Within r²SCAN, zinc monoxide [P3m1, no. 156] is found to have a largest thickness-shear coupling k² of 12.1 %, a max. e31,f (clamped film) of 1.16 C/m² and a maximum thin-film energy harvesting figure of merit of 15.0 GPa.
Within r²SCAN with spin–orbit coupling, electrons in Au2O(SeO3)2 [Pba2] is found to have a peak thermoelectric power factor per relaxation time at room temperature of 4.6 ×10¹⁰ W/(m K² s), a peak thermoelectric power factor per relaxation time at 600 K of 13 ×10¹⁰ W/(m K² s) and a peak thermoelectric power factor per relaxation time at 900 K of 20 ×10¹⁰ W/(m K² s).
Electrons in Ag2SeO4 [Fddd] was studied in HSE06 with spin–orbit coupling, where its S at carrier concentration 1e+18 cm⁻³ and T = 900 K equals -510 μV K⁻¹, its S at carrier concentration 1e+19 cm⁻³ and T = 900 K equals -314 μV K⁻¹ and its S at carrier concentration 1e+20 cm⁻³ and T = 900 K equals -137 μV K⁻¹.
Within r²SCAN, GeIn7O8Rh [F-43m, no. 216] (at 300 kelvin) is found to have a κ_ph of 5.7 W m⁻¹ K⁻¹, a lattice thermal conductivity without isotope scattering of 5.7 W m⁻¹ K⁻¹, a lattice thermal conductivity at a grain size of 100 nm of 3.0 W m⁻¹ K⁻¹, a lattice thermal diffusivity of 2.5 mm²/s, a ρc_v of 2.26 MJ/(m³ K) and an anharmonic linewidth/frequency (heat-capacity-weighted, %) of 3.5.
Within r²SCAN and r²SCAN+rVV10, Cd4HgS5 [R3m, no. 160] is found to have a n (E ⊥ c) of 2.504 and a n (E ∥ c) of 2.455.
Within r²SCAN, O9Pb3Ti2Zr [Cm, no. 8] is found to have a specific heat at constant volume at 298 K of 0.321 kJ/(kg K).
BiMgSbSr2 [Cmc2_1, no. 36] (at 600 kelvin) was studied in r²SCAN+rVV10, where its κ_ph equals 0.81 W m⁻¹ K⁻¹, its lattice thermal conductivity without isotope scattering equals 0.81 W m⁻¹ K⁻¹, its lattice thermal conductivity at a grain size of 100 nm equals 0.67 W m⁻¹ K⁻¹, its lattice thermal diffusivity equals 0.68 mm²/s, its ρc_v equals 1.20 MJ/(m³ K) and its anharmonic linewidth/frequency (heat-capacity-weighted, %) equals 4.3.
Al2NiSc [Cmcm, no. 63] was studied in r²SCAN, where its T_c assuming an effective Coulomb repulsion μ* of 0.10 equals 0.00 K and its T_c assuming an effective Coulomb repulsion μ* of 0.16 equals 0.00 K.
BaF10Zr2 [C2/c, no. 15] was studied in r²SCAN, where its frequency ω of the strongest infrared-active mode equals 530 cm-1, its integrated intensity of the strongest infrared absorption band equals 660 km/mol, its total IR intensity equals 4388 km/mol and its highest polar longitudinal optical phonon frequency equals 638 cm-1.
Within r²SCAN with spin–orbit coupling, holes in Cd2SnSiP4 [I-4] is found to have a peak thermoelectric power factor per relaxation time at room temperature of 20 ×10¹⁰ W/(m K² s), a peak thermoelectric power factor per relaxation time at 600 K of 54 ×10¹⁰ W/(m K² s) and a peak thermoelectric power factor per relaxation time at 900 K of 77 ×10¹⁰ W/(m K² s).
Al3CaLaO7 [P2_1, no. 4] was studied in r²SCAN, where its largest linear electro-optic coefficient equals 0.85 pm/V, its maximum electro-optic figure of merit n³r equals 4.67 pm/V and its largest n³r divided by the dielectric constant along the field equals 0.38 pm/V.
BaIn2Pt [Cmcm, no. 63] was studied in PBEsol with spin–orbit coupling, where its ρ (I ∥ a) at room temperature equals 30 μΩ·cm, its electrical resistivity along the b axis at room temperature equals 32 μΩ·cm and its electrical resistivity along the c axis at room temperature equals 28 μΩ·cm.